According to PBEsol, La8Ir24Al15Si (space group Cmm2) has a V/N of 17 Å^3/atom. At the PBEsol level, Sc<sub>5</sub>In<sub>6</sub> (space group P4/mmm, no. 123) shows a V/N of 22 Å^3/atom.